First-principles data

Task: estimate the AM05 result for Heusler AlCu2Ti (-1.5% [110] uniaxial strain).
Answer: density of states within about 0.2 eV of the Fermi energy 0.423 states/eV per atom, average Fermi velocity 4.930 10⁵ m/s, E_strained − E_unstrained 1.429 meV atom⁻¹ and uniaxial stress σ (positive in tension) -2.387 GPa

Q: What does DFT (r2SCAN) give for rhombohedral ZnSrC2O6 in R-3, No. 148?
A: The average volume per atom is 11.6 Å³ per atom.

Task: estimate the HSEsol result for Heusler GaNi2Ta.
Answer: density of states within about 0.2 eV of the Fermi energy 0.333 states/eV per atom and average Fermi velocity 5.357 10⁵ m/s

Task: estimate the PET-OMAD-S (machine-learned potential) result for tetragonal nickel monoboride (NiB) in I41/amd, No. 141.
Answer: elastic-constant Debye temperature T_D 648.3 K

Task: estimate the optB88-vdW result for orthorhombic Al2W in Cmcm, No. 63 (6 GPa).
Answer: lowest Γ-point phonon frequency excluding acoustic modes (imaginary reported as negative) 124.3 1/cm

Task: estimate the HSE06+D3 result for cubic nitrogen dioxide (NO2) in Im-3, No. 204 (4 GPa).
Answer: calculated electronic band gap 4.46 eV

Q: What does DFT (r2SCAN) give for tetragonal AlScN2 in P4/mmm, No. 123 (+2.4% equibiaxial strain in (001))?
A: The calculated smallest direct gap is 1.165 eV.

Q: What does hybrid DFT (HSE06) give for monoclinic Zn2Pb3STe4 in Cm, No. 8?
A: The enthalpy of formation is -0.41 eV per atom.

Task: estimate the PET-OMAD-S (machine-learned potential) result for Ti6PtPd in Pm-3.
Answer: bulk modulus B_0 142 GPa

Task: estimate the DFT (PBEsol) result for orthorhombic Nb3ZrCN3 in Amm2, No. 38.
Answer: average volume per atom 11.0 Å³ per atom

Q: What does hybrid DFT (HSE06) give for orthorhombic GaAuV4 in Cmmm, No. 65?
A: The lowest Γ-point phonon frequency excluding acoustic modes (imaginary reported as negative) is 56.82 1/cm.

Task: estimate the r²SCAN+D3(BJ) result for orthorhombic Zn3BeS4 in Amm2, No. 38.
Answer: conduction-band effective mass 0.24 m_e